{"formula": "Mg8Ag", "sg": "I4/mmm", "xc": "r2SCAN", "formation energy from the elements [eV atom⁻¹]": -0.02}
{"formula": "Ho(IO3)3", "sg": "P21/c", "xc": "r2SCAN", "first-neighbor distance r(I–O) [Å]": 1.80, "first-neighbor distance r(Ho–O) [Å]": 2.28}